Computed values

With HSE06, we obtain for Hf on Ga's site in zinc-blende GaP (F-43m) (charge 0, spin 1/2, about D2 symmetry) a summed spin population Σρ(Ga) of 0.19 electrons, a summed spin population Σρ(Hf) of 0.58 electrons and a summed spin population Σρ(P) of 0.24 electrons.
Calculations on the In_{Ga}-Zn_{Ga} associate in gallium nitride GaN (spin-1/2 center with charge 0, near-Cs symmetry) with DD-PBE0 on HSE06 geometries yield a summed spin population Σρ(Ga) of -0.03 electrons, a summed spin population Σρ(In) of 0.00 electrons, a summed spin population Σρ(N) of 0.99 electrons and a summed spin population Σρ(Zn) of 0.04 electrons.
With r2SCAN on HSE06 geometries, we obtain for W on In's site next to Zn on Ga's site in InGaZnO4 (P2/m) (Ga and Zn ordered in rows, charge 0, spin 1, on the In site with 6 O at a mean 2.19 Å, about Cs symmetry) (remark: sensitive to the k-mesh) a summed spin population Σρ(Ga) of 0.01 electrons, a summed spin population Σρ(In) of 0.09 electrons, a summed spin population Σρ(O) of 0.41 electrons, a summed spin population Σρ(W) of 1.48 electrons and a summed spin population Σρ(Zn) of 0.01 electrons.
Calculations on the Mn_{Ga} defect in beta-Ga2O3 (C2/m, #12) (S = 5/2 center of charge -1 and roughly Cs symmetry, on the Ga site coordinated by 6 O at 2.00 Å on average) with r2SCAN on HSE06 geometries yield a summed spin population Σρ(Ga) of 0.05 electrons, a summed spin population Σρ(Mn) of 4.58 electrons and a summed spin population Σρ(O) of 0.38 electrons.